DFT results

| crystal | space group | case | method | average DOS within approximately ±0.2 eV of the Fermi level [states/eV per atom] |
|---|---|---|---|---|
| Sc$_4$Pt$_2$AuAg(11$\bar{2}$0) surface | #166 | 7.0 Å film | DFT (r2SCAN) | 0.628 |